Crystal & Case & Theory & Remark & Relative energy of the identically strained bulk counterpart (unstrained monoclinic P21/c bulk taken as zero) [meV per cation] \\
\hline
a free-standing (101) film of 8 cation layers cut from polar orthorhombic (Pca21) HfO2 & polar axis c, at +3% biaxial strain, bare & HSE06 on r2SCAN+rVV10 geometries & not checked against measurements & 134.2 \\